Computed values

## surface reaction CCHC(C)CHO* + O* ⟶ CCHC(C)CO* + OH* on the Ru(101̄1) slab
optB88-vdW//rev-vdW-DF2 results
remark: not checked against measurements
surface reaction energy ΔE, each adsorbate in its own cell: 0.74 eV

## Ir in #225, B in an interstitial position (Bᵢ)
r²SCAN results
remark: not checked against measurements
relative formation energy of B (most stable site = 0): 0.00 eV